{"formula": "CuZnHgBSe4", "sg": "C2", "xc": "WC", "remark": "doubtful: it includes the strain energy of another functional's geometry", "energy of mixing from CuHg2BSe4 and CuZn2BSe4 in the I-4 structure [meV/atom]": -10.92}
{"formula": "Cu2Zn3HgB2Se8", "sg": "C2", "xc": "BEEF-vdW", "remark": "doubtful: it includes the strain energy of another functional's geometry", "energy of mixing from CuHg2BSe4 and CuZn2BSe4 in the I-4 structure [meV/atom]": 0.811}